A Si dangling bond (backed by three Si, a centre of the Pb family) near the interface of SiO₂ on Si₀.₇₅Ge₀.₂₅(110) with the in-plane lattice parameter of the Si₀.₇₅Ge₀.₂₅ fixed to that of Si (0.7 Å into the Si0.75Ge0.25 from interface 2, total charge 0, reaction: Si-H + HF → Si-F + H2) was studied in HISS + transition-state theory with a kT/h prefactor (remark: one path at one site in one model; an end point may not be fully relaxed; the products have a lower arrangement; not checked against measurements), where its log10 of the reverse-reaction rate per second with zero-point vibrational energy correction, 125 °C equals -3.7 and its log10 of the reverse-reaction rate per second with zero-point vibrational energy correction, 400 °C equals 3.3. interstitial H in non-crystalline In-Ge oxide of metal ratio In:Ge = 5:1 (-1 charge state, H–In bond lengths 1.93 Å and 2.03 Å, shortest H···O distance 2.48 Å) was studied in r2SCAN meta-GGA (remark: a learned potential made the glass; this method's wavenumbers just missed their lab check), where its wavenumber of the stiffest harmonic H mode equals 1208 1/cm and its Bader charge on H equals -0.45 e. A Hg-on-Zr substitution (Hg_Zr) in monoclinic ZrO₂ (#14) (charge -1, spin 1/2, about C1 symmetry, nucleus: O with 3 Zr at 2.15 to 2.24 Å and 1 Hg at 2.32 Å, 2.66 Å from the atom with the most spin) was studied in r2SCAN on HSE06 geometries (remark: this charge is never the stable one), where its eQV_zz/h at the ¹⁷O nucleus equals -2.60 MHz and its spin density integrated over the atom's Voronoi cell equals 0.103 electrons. HfO₂ (polar orthorhombic, No. 29) doped with La and Ta on 6.25% and 6.25% of the cation sites respectively ((001) film, -2% biaxial strain, one Hf₂₈La₂Ta₂O₆₄ SQS, lowest-barrier unconstrained switching path found, 32 f.u.) was studied in r2SCAN+rVV10, where its volume per cation at the transition state equals 32.95 Å³ and its calculated bandgap (at the transition state) equals 4.13 eV. The H–F complex (Hᵢ–F_O) in ordered Hf₀.₅Zr₀.₅O₂ (#7) (O site, CN = 1 Hf + 2 Zr, ⟨d⟩ = 2.11 Å, M = 0 μB (q = +2) and 1 μB (q = +1)) was studied in HSE06 hybrid DFT (remark: one charge is never the lowest (negative U); the pair isn't bound at some charges; such energies were too low in their lab check), where its optical ionization energy (vertical) for electron detrapping from charge +1 equals 1.57 eV. Within PBEsol ΔSCF on r2SCAN+rVV10 geometries, a surface Mo atom (bonded to 10 Mo, and to 2 C and Pt of the adsorbate; 0.1 Å above the adsorbate-free surface's top heavy atom) beside intact adsorbed Pt(MeCp)Me3 on bare Mo(110) (coverage 0.89 per nm²) (remark: its lab check passed, but had no case like this; partly dissociated, with a bond stretched by over 18%) is found to have a Mo 3d5/2 BE (vs. EF, one-point calibration to experiment) of 227.96 eV and a Mo 3d5/2 BE shift from the substrate signal of 0.06 eV. Hf₀.₅Zr₀.₅O₂:Ge,Ce (3.12 and 3.12 cat%, respectively) in the monoclinic P21/c phase (fully relaxed Hf₁₅Zr₁₅GeCeO₆₄ supercell, one special quasi-random structure) was studied in r2SCAN+rVV10, where its effective coordination of Ce atoms equals 6.6, its mean interatomic distance from Ce to its bonded neighbors equals 2.242 Å, its effective coordination of O atoms equals 3.4 and its mean interatomic distance from O to its bonded neighbors equals 2.127 Å. Within PBEsol on rescaled r2SCAN geometries (VASP), substitutional Zr solute on the B site at a coherent (111) twin boundary in BP (#216) (rotation-type twin, total supercell charge +1) (remark: not checked against measurements; uncertain by about 0.005 eV from the potential step across the fault) is found to have a dopant segregation energy at the site closest to the fault plane, taken from the side of the polar fault with the lower dopant energy, negative values meaning segregation is favored of 0.275 eV and a minimum segregation energy over sites near the planar fault, for the side of the polar fault on which the defect has the lower energy, negative if bound to the fault of -0.050 eV.